DFT (r2SCAN) predicts that Pd2Ta3 [No. 139] ((001) plane strained biaxially by +2%, remaining dimensions unchanged) has a density of states within about 0.2 eV of the Fermi energy of 0.703 states/eV per atom, a strain energy per atom of 19.06 meV atom⁻¹ and a mean in-plane stress (negative in compression) of 8.723 GPa.
DFT (PBEsol) predicts that Y6InSnC2 [Fm-3m] (on the lattice of Y6SnGeC2) has a density of states within about 0.2 eV of the Fermi energy of 0.300 states/eV per atom.
r2SCAN+rVV10 predicts that Ni5PTe2 [No. 139] (same cell size and shape as Ni5AsTe2) has a density of states within about 0.2 eV of the Fermi energy of 0.642 states/eV per atom.
DFT-LDA predicts that RhV [No. 10] ((001) plane strained biaxially by +2%, remaining dimensions unchanged) has a density of states within about 0.2 eV of the Fermi energy of 0.767 states/eV per atom, a strain energy per atom of 20.15 meV atom⁻¹ and a mean in-plane stress (negative in compression) of 11.35 GPa.
HISS+SOC predicts that PdPt3 [No. 65] has a density of states within about 0.2 eV of the Fermi energy of 1.060 states/eV per atom and an average electron speed at the Fermi level of 4.007 10⁵ m/s.
mBEEF gives ordered Sn0.5Ge0.25Si0.25 [No. 156] (under biaxial strain of -0.75% in the (11-20) plane) a density of states within about 0.2 eV of the Fermi energy of 0.184 states/eV per atom, an average electron speed at the Fermi level of 4.144 10⁵ m/s, a strain energy per atom of 0.921 meV atom⁻¹ and a mean in-plane stress (negative in compression) of -0.727 GPa.
r2SCAN+rVV10 gives NiPTe [No. 156] a density of states within about 0.2 eV of the Fermi energy of 0.370 states/eV per atom and an average electron speed at the Fermi level of 7.759 10⁵ m/s.
hybrid DFT (HSE06) predicts that NbRu7 [Cmm2] has a density of states within about 0.2 eV of the Fermi energy of 0.646 states/eV per atom.
hybrid DFT (HSE06) predicts that ZnCuRu [No. 129] (same cell size and shape as RuCuAl) has a density of states within about 0.2 eV of the Fermi energy of 0.207 states/eV per atom.
DFT (r2SCAN) predicts that Sc3SeP2 [Immm] has a density of states within about 0.2 eV of the Fermi energy of 0.289 states/eV per atom.
DFT-LDA predicts that Lu3N2 [No. 166] has a density of states within about 0.2 eV of the Fermi energy of 0.550 states/eV per atom.
mBEEF predicts that Ba2PtCuSb2 [P-6m2] has a density of states within about 0.2 eV of the Fermi energy of 0.380 states/eV per atom.
PBEsol+SOC gives VSn2S3Se3 [No. 156] (external pressure of 1 GPa) a density of states within about 0.2 eV of the Fermi energy of 0.355 states/eV per atom, a highest spin magnetic moment among all atomic sites of 1.272 μB and a maximum magnitude of the site-projected orbital moment of 0.024 μB.
mBEEF gives half-Heusler CuMgSb a density of states within about 0.2 eV of the Fermi energy of 0.128 states/eV per atom.
r2SCAN+SOC predicts that CuGeSbTe [R3m] has a density of states within about 0.2 eV of the Fermi energy of 0.175 states/eV per atom and an average electron speed at the Fermi level of 4.763 10⁵ m/s.
TM predicts that zinc-blende cobalt mononitride (under uniaxial strain of -4.5% in the [110] direction, other dimensions fixed) has a density of states within about 0.2 eV of the Fermi energy of 0.702 states/eV per atom, an average electron speed at the Fermi level of 4.924 10⁵ m/s, a strain energy per atom of 21.12 meV atom⁻¹ and a longitudinal stress in uniaxial tension (+) or compression (−) of -16.11 GPa.
DFT (r2SCAN) gives Li5Cu3 [P4/mmm] a density of states within about 0.2 eV of the Fermi energy of 0.355 states/eV per atom.
hybrid DFT (HSE06) gives InAlPdBa [No. 160] a density of states within about 0.2 eV of the Fermi energy of 0.651 states/eV per atom and an average electron speed at the Fermi level of 4.565 10⁵ m/s.
r2SCAN-L gives ordered Hf0.75Zr0.25 [No. 187] a density of states within about 0.2 eV of the Fermi energy of 0.771 states/eV per atom and an average electron speed at the Fermi level of 3.595 10⁵ m/s.
DFT (r2SCAN) predicts that AuMgP [No. 129] has a density of states within about 0.2 eV of the Fermi energy of 0.069 states/eV per atom.
DFT (PBEsol) predicts that AlV5 [No. 65] has a density of states within about 0.2 eV of the Fermi energy of 0.982 states/eV per atom, a Hill shear modulus of 64.58 GPa, an isotropic Young's modulus in the Voigt–Reuss–Hill (VRH) scheme of 172.9 GPa, a VRH Poisson's ratio of 0.339, a polycrystalline P-wave velocity of 6.720 km s⁻¹ and a polycrystalline transverse sound velocity of 3.319 km s⁻¹.
DFT (PBEsol) predicts that TaFeCoPb [F-43m] has a density of states within about 0.2 eV of the Fermi energy of 0.309 states/eV per atom, an average electron speed at the Fermi level of 3.150 10⁵ m/s, a spin polarization ratio near the Fermi energy of 78.24 %, a Hill shear modulus of 68.28 GPa, an isotropic Young's modulus in the Voigt–Reuss–Hill (VRH) scheme of 183.6 GPa and a C11 of 263.1 GPa.
DFT (r2SCAN) gives CoNi3S4 [P-43m] a density of states within about 0.2 eV of the Fermi energy of 0.583 states/eV per atom, a spin polarization ratio near the Fermi energy of 52.33 % and a highest spin magnetic moment among all atomic sites of 1.483 μB.
DFT (r2SCAN) gives W6TiTa [No. 65] a density of states within about 0.2 eV of the Fermi energy of 0.580 states/eV per atom.